{"compound": "Pb3SnS4", "space_group": "P-1", "system": "C2/m order with 42% unlike pairs", "method": "DFT-HSE06", "atomic volume [Å³/atom]": 26}
{"compound": "ordered Sn2.5Ge0.5N4", "space_group": "#166", "method": "DFT-PBEsol", "atomic volume [Å³/atom]": 13}